| Crystal | Space group | Method | Remark | Energy of formation [eV/atom] |
|---|---|---|---|---|
| Ag$_2$Zn$_2$In$_2$Te$_3$Se$_3$ | P1 | r²SCAN+D4+SOC | doubtful: it includes the strain energy of another functional's geometry | -0.49 |
| SnReS$_4$ | Cm | r²SCAN+rVV10 | - | -0.35 |